DFT (PBEsol) predicts that Cu3Au-type Ir₃Sc (remark: not checked against measurements) has a combined area of the spin-up and spin-down Fermi surfaces of 50.8 Å⁻², a ⟨vF⟩ of 5.40 ×10⁵ m/s and an electronic density of states at the Fermi energy, N(EF) of 1.15 states/(eV atom).